We ran r²SCAN on HSE06 geometries on a complex of N on the O site and F on the O site in monoclinic hafnium oxide (P2_1/c) (charge -1, spin 1/2, on the O site with 4 Hf at a mean 2.20 Å and the O site with 3 Hf at a mean 2.08 Å, about C1 symmetry, nucleus: Hf with 7 O at 2.07 to 2.24 Å, 3.19 Å from the atom with the most spin) (remark: hardly checked against measurements for such a metal; the orbital term is left out, and may be large; the isotropic part lacks core polarization) and found that its isotropic hyperfine coupling constant of ¹⁷⁷Hf is -25.7 MHz and its dipolar ¹⁷⁷Hf hyperfine coupling constant T (A∥ = a_iso + 2T) is 5.41 MHz.